NaSrHg2 (space group P4/nmm, #129) by r2SCAN, from the optical spectrum → ħω_p (Drude) 4.14 eV
BaRhSi3 (space group I4mm) by r2SCAN, from the optical spectrum → ħω_p (Drude) 4.09 eV
CsAu (cesium auride) (space group P63/mmc, #194) by r2SCAN+rVV10, from the optical spectrum → ħω_p (Drude) 2.36 eV
NiAs-type CoSb (space group P63/mmc) by r2SCAN, from the optical spectrum → ħω_p (Drude) 5.57 eV